GeSe, sheet; HSE03; conduction band minimum below the vacuum level: 3.3 eV
BeZn2SSe2 (space group P3m1, trigonal), (11-20) face, t_film = 9.5 Å; DFT (r2SCAN); conduction band minimum below the vacuum level: 3.2 eV
ordered Hg0.8Zn0.2Se (space group R3m, rhombohedral), (11-20) face, t_film = 6.4 Å; DFT-PBEsol; conduction band minimum below the vacuum level: 4.5 eV
ordered Hf0.75Zr0.25SSe (space group P3m1, trigonal), 2D sheet, number of layers: 1; PBE+D3(BJ); conduction band minimum below the vacuum level: 5.0 eV